Calculations on Rb₃Tm₃NpS₈ in R3̄m with r2SCAN+rVV10 yield an electron density of states mass of 5.8 m_e, an effective density of conduction states at 300 K of 3.5e+20 per cm³, a distance to the next conduction band of its spin of 0.00 eV, a distance to the conduction bottom of the other spin of 0.72 eV, a hole mass of 2.3 m_e and a hole density of states mass of 1.6 m_e.
With r2SCAN, we obtain for delta-LaB₃O₆ an electron density of states mass of 29 m_e, an effective density of conduction states at 300 K of 3.9e+21 per cm³, a distance to the next conduction band of 0.00 eV, a hole mass of 4.2 m_e, a hole density of states mass of 4.9 m_e and an effective density of valence states at 300 K of 2.7e+20 per cm³.
Calculations on K₂Tc₃S₆ in C2/c with r2SCAN yield an electron density of states mass of 25 m_e, an effective density of conduction states at 300 K of 3.1e+21 per cm³, a distance to the next conduction band of 0.00 eV, a hole mass of 1.7 m_e, a hole density of states mass of 2.2 m_e and an effective density of valence states at 300 K of 8.2e+19 per cm³.
Calculations on TlCeNbO₅ in C2/c with r2SCAN yield an electron density of states mass of 49 m_e, an effective density of conduction states at 300 K of 8.7e+21 per cm³, a distance to the next conduction band of 0.00 eV, a hole mass of 2.8 m_e, a hole density of states mass of 8.2 m_e and an effective density of valence states at 300 K of 5.9e+20 per cm³.
With r2SCAN+rVV10, we obtain for Fr₂SeCl₆ in Fm3̄m an electron density of states mass of 1.7 m_e, an effective density of conduction states at 300 K of 5.6e+19 per cm³, a distance to the next conduction band of 0.72 eV, a hole mass of 3.0 m_e, a hole density of states mass of 9.5 m_e and an effective density of valence states at 300 K of 7.4e+20 per cm³.
Calculations on LaBrCl₂ in P2₁/m with r2SCAN+rVV10 yield an electron density of states mass of 30 m_e, an effective density of conduction states at 300 K of 4e+21 per cm³, a distance to the next conduction band of 0.00 eV, a hole mass of 2.3 m_e, a hole density of states mass of 2.9 m_e and an effective density of valence states at 300 K of 1.2e+20 per cm³.
Calculations on LiRhSnO4 in Imma with r2SCAN yield an electron density of states mass of 0.75 m_e, an effective density of conduction states at 300 K of 1.6e+19 per cm³, a distance to the next conduction band of 0.54 eV, a hole mass of 4.3 m_e, a hole density of states mass of 4.5 m_e and an effective density of valence states at 300 K of 2.4e+20 per cm³.
Calculations on LiPaCSe in R3̄m with r2SCAN yield an electron density of states mass of 1.2 m_e, an effective density of conduction states at 300 K of 3.5e+19 per cm³, a distance to the next conduction band of 0.63 eV, a hole mass of 1.2 m_e, a hole density of states mass of 3.5 m_e and an effective density of valence states at 300 K of 1.7e+20 per cm³.
Calculations on Cu₂InGaO₄ in P3̄m1 with r2SCAN yield an electron density of states mass of 0.49 m_e, an effective density of conduction states at 300 K of 8.5e+18 per cm³, a distance to the next conduction band of 0.93 eV, a hole mass of 3.1 m_e, a hole density of states mass of 14 m_e and an effective density of valence states at 300 K of 1.3e+21 per cm³.
With r2SCAN+rVV10, we obtain for C4H8N10O4 in P21/c an electron density of states mass of 5.7 m_e, an effective density of conduction states at 300 K of 3.4e+20 per cm³, a distance to the next conduction band of 0.00 eV, a hole density of states mass of 36 m_e, an effective density of valence states at 300 K of 5.4e+21 per cm³ and a distance to the next valence band of 0.00 eV.
Calculations on RbEu₃F₁₀ in Fm3̄m with r2SCAN yield an electron density of states mass of 24 m_e, an effective density of conduction states at 300 K of 2.9e+21 per cm³, a distance to the next conduction band of its spin of 0.00 eV, a distance to the conduction bottom of the other spin of 3.76 eV, a hole density of states mass of 40 m_e and an effective density of valence states at 300 K of 6.4e+21 per cm³.
Calculations on SbICl₆ in P1̄ with r2SCAN+rVV10 yield an electron density of states mass of 1.3 m_e, an effective density of conduction states at 300 K of 3.5e+19 per cm³, a distance to the next conduction band of 1.05 eV, a hole mass of 8.2 m_e, a hole density of states mass of 11 m_e and an effective density of valence states at 300 K of 8.6e+20 per cm³.
Calculations on Ba₂CaAmO₆ in P2₁/c with r2SCAN yield an electron density of states mass of 7.4 m_e, an effective density of conduction states at 300 K of 5.1e+20 per cm³, a distance to the next conduction band of its spin of 0.00 eV, a distance to the conduction bottom of the other spin of 1.47 eV, a hole mass of 11 m_e and a hole density of states mass of 8.6 m_e.
Calculations on PtGeSe in P213 with r2SCAN yield an electron density of states mass of 1.8 m_e, an effective density of conduction states at 300 K of 6.2e+19 per cm³, a distance to the next conduction band of 0.00 eV, a hole mass of 0.31 m_e, a hole density of states mass of 1.8 m_e and an effective density of valence states at 300 K of 5.9e+19 per cm³.
Calculations on TaVO₄ in C2/m with r2SCAN+U yield an electron density of states mass of 7.2 m_e, an effective density of conduction states at 300 K of 4.9e+20 per cm³, a distance to the next conduction band of its spin of 0.00 eV, a hole mass of 17 m_e, a hole density of states mass of 14 m_e and an effective density of valence states at 300 K of 1.3e+21 per cm³.
With r2SCAN, we obtain for Na₂BaTi₂Si₄O₁₄ in Ima2 an electron density of states mass of 14 m_e, an effective density of conduction states at 300 K of 1.4e+21 per cm³, a distance to the next conduction band of 0.00 eV, a hole mass of 2.3 m_e, a hole density of states mass of 2.5 m_e and an effective density of valence states at 300 K of 1e+20 per cm³.
Calculations on Na₄Dy₃ScTe₈ in R3̄m with r2SCAN+rVV10 yield an electron density of states mass of 1.1 m_e, an effective density of conduction states at 300 K of 3e+19 per cm³, a distance to the next conduction band of 0.00 eV, a hole mass of 0.48 m_e, a hole density of states mass of 1.0 m_e and an effective density of valence states at 300 K of 2.6e+19 per cm³.
Calculations on LiAcZr₂N₄ in Cmcm with r2SCAN yield an electron density of states mass of 0.40 m_e, an effective density of conduction states at 300 K of 6.4e+18 per cm³, a distance to the next conduction band of 0.71 eV, a hole mass of 1.1 m_e, a hole density of states mass of 2.1 m_e and an effective density of valence states at 300 K of 7.6e+19 per cm³.
With r2SCAN, we obtain for BaThWN₄ in P2₁/m an electron density of states mass of 2.0 m_e, an effective density of conduction states at 300 K of 7.3e+19 per cm³, a distance to the next conduction band of 0.02 eV, a hole mass of 3.8 m_e, a hole density of states mass of 5.5 m_e and an effective density of valence states at 300 K of 3.2e+20 per cm³.
With r2SCAN, we obtain for CaMnPH in P4/nmm an electron density of states mass of 2.2 m_e, an effective density of conduction states at 300 K of 8.4e+19 per cm³, a distance to the next conduction band of its spin of 0.00 eV, a hole mass of 1.1 m_e, a hole density of states mass of 1.7 m_e and an effective density of valence states at 300 K of 5.6e+19 per cm³.
With r2SCAN+rVV10, we obtain for C₁₀H₁₂I₈N₂Te in C2/c an electron density of states mass of 3.5 m_e, an effective density of conduction states at 300 K of 1.6e+20 per cm³, a distance to the next conduction band of 0.00 eV, a hole mass of 1.2 m_e, a hole density of states mass of 3.0 m_e and an effective density of valence states at 300 K of 1.3e+20 per cm³.
Calculations on BaN in C2/m with r2SCAN+rVV10 yield an electron density of states mass of 2.9 m_e, an effective density of conduction states at 300 K of 1.2e+20 per cm³, a distance to the next conduction band of its spin of 0.23 eV, a hole mass of 3.6 m_e, a hole density of states mass of 4.8 m_e and an effective density of valence states at 300 K of 2.7e+20 per cm³.
With r2SCAN+U, we obtain for FeClF in P4₂/mmc an electron density of states mass of 18 m_e, an effective density of conduction states at 300 K of 1.9e+21 per cm³, a distance to the next conduction band of its spin of 0.00 eV, a hole mass of 19 m_e, a hole density of states mass of 20 m_e and an effective density of valence states at 300 K of 2.3e+21 per cm³.
With r2SCAN+rVV10, we obtain for C₁₄H₁₈N₂OS in P1̄ an electron density of states mass of 4.8 m_e, an effective density of conduction states at 300 K of 2.6e+20 per cm³, a distance to the next conduction band of 0.04 eV, a hole mass of 7.1 m_e, a hole density of states mass of 6.2 m_e and an effective density of valence states at 300 K of 3.9e+20 per cm³.
Calculations on BiCo₂GaS₆ in P2₁/m with r2SCAN yield an electron density of states mass of 3.0 m_e, an effective density of conduction states at 300 K of 1.3e+20 per cm³, a distance to the next conduction band of 0.08 eV, a hole mass of 0.79 m_e, a hole density of states mass of 0.76 m_e and an effective density of valence states at 300 K of 1.7e+19 per cm³.
With r2SCAN+U, we obtain for CaLaCrTaO₆ in Pc an electron density of states mass of 3.4 m_e, an effective density of conduction states at 300 K of 1.6e+20 per cm³, a distance to the next conduction band of its spin of 0.00 eV, a hole mass of 15 m_e, a hole density of states mass of 15 m_e and an effective density of valence states at 300 K of 1.4e+21 per cm³.
Calculations on Na₂ZrGeO₅ in P2₁/c with r2SCAN yield an electron density of states mass of 0.51 m_e, an effective density of conduction states at 300 K of 9.2e+18 per cm³, a distance to the next conduction band of 0.58 eV, a hole mass of 1.7 m_e, a hole density of states mass of 7.4 m_e and an effective density of valence states at 300 K of 5e+20 per cm³.
Calculations on Li₄ErY₃Se₈ in R3̄m with r2SCAN yield an electron density of states mass of 0.91 m_e, an effective density of conduction states at 300 K of 2.2e+19 per cm³, a distance to the next conduction band of 0.01 eV, a hole mass of 0.77 m_e, a hole density of states mass of 2.1 m_e and an effective density of valence states at 300 K of 7.8e+19 per cm³.
With r2SCAN, we obtain for KDy(CO3)2 in C2/c an electron density of states mass of 1.3 m_e, an effective density of conduction states at 300 K of 3.9e+19 per cm³, a distance to the next conduction band of 0.28 eV, a hole mass of 3.4 m_e, a hole density of states mass of 4.5 m_e and an effective density of valence states at 300 K of 2.4e+20 per cm³.
With r2SCAN+rVV10, we obtain for K₂CeAu₂Se₄ in C2/m an electron density of states mass of 27 m_e, an effective density of conduction states at 300 K of 3.6e+21 per cm³, a distance to the next conduction band of 0.00 eV, a hole mass of 1.0 m_e, a hole density of states mass of 2.6 m_e and an effective density of valence states at 300 K of 1.1e+20 per cm³.
With r2SCAN, we obtain for CsNaNbF₆ in P3̄1c an electron density of states mass of 31 m_e, an effective density of conduction states at 300 K of 4.3e+21 per cm³, a distance to the next conduction band of its spin of 0.00 eV, a distance to the conduction bottom of the other spin of 0.45 eV, a hole density of states mass of 23 m_e and an effective density of valence states at 300 K of 2.8e+21 per cm³.
With r2SCAN+rVV10, we obtain for C₁₃H₁₄OS in P1̄ an electron density of states mass of 2.4 m_e, an effective density of conduction states at 300 K of 9.1e+19 per cm³, a distance to the next conduction band of 0.33 eV, a hole mass of 13 m_e, a hole density of states mass of 11 m_e and an effective density of valence states at 300 K of 9.7e+20 per cm³.